With MACE-MPA-0 (machine-learned potential), we obtain for ordered Ge0.5Si0.5O2 in I-4m2 a ΔH_f of -2.20 eV per atom.

With PBEsol, we obtain for Ba3HfTi2O9 in P4/mmm a cell length a of 4.057 angstrom, a unit cell dimension c of 12.07 angstrom, a ρ_calc of 6.938 g/cm3, a mean distance to the closest neighbouring atom of 2.163 angstrom, a shortest center-to-vertex distance in the Ti coordination polyhedron of 1.951 angstrom and a maximum distance from Ti to its first-shell neighbors of 2.028 angstrom.